Calculated properties

Q: What does transition-state theory on RPBE//r2SCAN+rVV10 give for the reaction O-Hf(C5H5)(NMe2)2* + NH3 → O-Hf(NH2)(NMe2)2* + CpH (co-reactant's ligand exchange; following O-H* + HfCp(NMe2)3 → O-Hf(C5H5)(NMe2)2* + HNMe2; the grafted Hf is bonded to one O of the surface) on α-cristobalite SiO2(101) surface with a single-silanol density of 4.9 nm⁻² (1.63 nm² cell) (remark: r2SCAN+rVV10 missed its lab check on barriers; a barrierless path may exist; a higher saddle may lie on the way; the products lie above the transition state)?
A: The log10 of the rate constant in s⁻¹ from the adsorbed state at 300 °C is 2.1 and the log10 of the rate constant in s⁻¹ from the adsorbed state at 400 °C is 3.7.

Task: estimate the transition-state theory on HSE06-D3(BJ)//r2SCAN+rVV10 with a ωB97M-V cluster correction result for the reaction Ge2H6(g) → GeH3* + GeH3* (dissociative adsorption) at the two atoms of one dimer (bare Ge and bare Ge) on otherwise H-terminated Si0.5Ge0.5(001)-(2×1), coherently strained to Si (−2.0% strain) (2.36 nm² cell) (remark: r2SCAN+rVV10 missed its lab check on barriers; one random arrangement of the alloy).
Answer: log10 of the rate constant in s⁻¹ from the adsorbed state at 800 °C 6.8 and log10 of the rate constant in s⁻¹ from the adsorbed state at 1000 °C 7.7

Task: estimate the transition-state theory on r2SCAN+rVV10 result for the reaction GeH4(g) → GeH3* + H* (dissociative adsorption) at the two atoms of one dimer (bare Si and bare Si) on clean Si(001)-(2×1) under +3.0% biaxial strain (2.51 nm² cell) (remark: this method missed its lab check on barriers).
Answer: log10 of the rate constant in s⁻¹ from the adsorbed state at 800 °C 11.0 and log10 of the rate constant in s⁻¹ from the adsorbed state at 1000 °C 11.2